{"formula": "Sn3Ge8Si", "sg": "Pmm2", "case": "neutral Sn vacancy (next to 4 Ge), 24-atom cell, from the pure elements", "xc": "DFT-PBEsol", "E_form [eV]": 2.38}
{"formula": "Cd2GeSe4", "sg": "I-4", "case": "neutral Cd-on-Ge antisite, 35-atom cell, from the pure elements", "xc": "DFT-PBEsol", "remark": "doubtful", "E_form [eV]": 1.66}
{"formula": "TaWS3Se", "case": "neutral v_W in a sheet, 36-atom supercell, elemental reference states", "xc": "DFT-HSE06", "remark": "doubtful: it includes the strain energy of another functional's geometry", "E_form [eV]": 5.65}
{"formula": "monoclinic K2RuO2F4", "sg": "C2/m", "case": "neutral H_i, 36-atom supercell, elemental reference states", "xc": "r2SCAN+D3(BJ)", "E_form [eV]": -1.17}
{"formula": "BaNbNiAs2", "sg": "I-4m2", "case": "neutral Ni interstitial, 25-atom cell, from the pure elements", "xc": "r2SCAN+rVV10", "E_form [eV]": -0.21}
{"formula": "TiBi2FeO6", "sg": "R3", "case": "neutral O vacancy (4-fold site), 30-atom cell, from the pure elements", "xc": "DFT-PBEsol", "E_form [eV]": 3.65}
{"formula": "monoclinic VIrO5", "sg": "C2/c", "case": "neutral Va_O (site 2 of 3), 28-atom supercell, elemental reference states", "xc": "DFT-PBEsol", "E_form [eV]": 3.42}
{"formula": "tetragonal Hg2Zn2Se3Te", "sg": "P-4m2", "case": "neutral F_i, 32-atom supercell, elemental reference states", "xc": "DFT (LDA)", "remark": "doubtful: it includes the strain energy of another functional's geometry", "E_form [eV]": -2.08}
{"formula": "hexagonal Zr3GaC2", "sg": "P63/mmc", "case": "neutral Zr_Ga, 36-atom supercell, elemental reference states", "xc": "DFT (LDA)", "remark": "doubtful: it includes the strain energy of another functional's geometry", "E_form [eV]": 1.56}
{"formula": "orthorhombic ordered AlP0.75As0.25", "sg": "Amm2", "case": "neutral P_i, 32-atom supercell, elemental reference states", "xc": "DFT-PBEsol", "E_form [eV]": 2.99}
{"formula": "hexagonal ordered Ba0.5Sr0.5Au2", "sg": "P6/mmm", "case": "neutral Sr_Ba, 24-atom supercell, elemental reference states", "xc": "rMS-RPBEl", "remark": "doubtful: it includes the strain energy of another functional's geometry", "E_form [eV]": 0.08}
{"formula": "rhombohedral ordered MoSe1.5Te0.5", "sg": "R3m", "case": "neutral v_Te, 24-atom supercell, elemental reference states", "xc": "vdW-DF-cx", "remark": "doubtful: it includes the strain energy of another functional's geometry", "E_form [eV]": 2.27}
{"formula": "tetragonal Ba2CdH6", "sg": "I4/mmm", "case": "neutral v_H (2-fold site), 36-atom supercell, elemental reference states", "xc": "DFT-HSE06", "remark": "doubtful: it includes the strain energy of another functional's geometry", "E_form [eV]": 0.80}
{"formula": "TiMo2NbSe8", "sg": "Pmm2", "case": "neutral Se vacancy (next to 2 Mo and 1 Ti), 24-atom cell, from the pure elements", "xc": "PET-OMAD-S (machine-learned potential)", "remark": "doubtful: it includes the strain energy of another functional's geometry", "E_form [eV]": 2.64}
{"formula": "monoclinic La3Pt7Ag2", "sg": "C2/m", "case": "neutral v_Ag, 36-atom supercell, elemental reference states", "xc": "DFT-PBEsol", "remark": "doubtful: a reported test of magnetic order or of stability may not show what is said of it", "E_form [eV]": 0.28}
{"formula": "trigonal La3Bi2Te", "sg": "P-3m1", "case": "neutral Te_i, 24-atom supercell, elemental reference states", "xc": "DFT-r2SCAN", "E_form [eV]": 1.74}